DFT results

We ran PET-MAD-S 1.6 (machine-learned potential) on tetragonal AgIn8 [I4/mmm] and found that its lowest optical phonon at the zone centre (negative if imaginary) is 11.69 cm⁻¹. We ran BEEF-vdW on the point defect Ca(Fe) in alpha-iron disilicide (sublattice concentration 1/8) (remark: doubtful) and found that its substitution energy is 5.30 eV.